Compound, System, Method, Shortest Sn-Si contact [Å], Expansion normal to the boundary relative to the clean boundary [Å]
MoSi2 (C11b structure) with Mo replaced by Sn at the (112)[1-10] STGB, solute coverage of 1.22 nm⁻², DFT (r2SCAN), 2.69, 0.13